Computed values

- SrLaGe4 [#119]: PET-MAD-S 1.6 (machine-learned potential) formation energy -0.64 eV/atom
- AgTaW2Mo4 [#123]: LDA (remark: doubtful: it includes the strain energy of another functional's geometry) formation energy 0.21 eV/atom
- Zr2VZn [P4/mmm]: HSE06 (remark: doubtful: it includes the strain energy of another functional's geometry) formation energy -0.02 eV/atom
- RbK2Cu3P2 [#166]: PBEsol formation energy -0.31 eV/atom
- MgCd4Se5 [I-4m2]: optB86b-vdW formation energy -0.70 eV/atom
- Ag2GeSn [P4/mmm]: SCAN+rVV10 formation energy 0.17 eV/atom
- BiSbSe3 [Pmn21]: r²SCAN+D4 formation energy -0.35 eV/atom
- BaSiCl4F2 [I4/mmm]: MS-PBEl formation energy -2.13 eV/atom
- BeZn2SeTeS [#8]: HSE06 formation energy -0.76 eV/atom
- LiBaBi [P-6m2]: rev-vdW-DF2 formation energy -0.82 eV/atom
- LiNb3O8 [C2/c]: r²SCAN+D3(BJ) (remark: doubtful: it includes the strain energy of another functional's geometry) formation energy -2.88 eV/atom
- In6AlP7 [#160]: r2SCAN formation energy -0.41 eV/atom
- In3Al3As2N3Sb [#8]: HSE06 (remark: doubtful: it includes the strain energy of another functional's geometry) formation energy -0.22 eV/atom
- Sr3Ca3SiS8 [#166]: r²SCAN+rVV10 formation energy -2.08 eV/atom
- Ag4Pt2InAl [#187]: r²SCAN+SOC formation energy -0.19 eV/atom
- BaPd2P4 [I4/mmm]: r²SCAN-L formation energy -0.69 eV/atom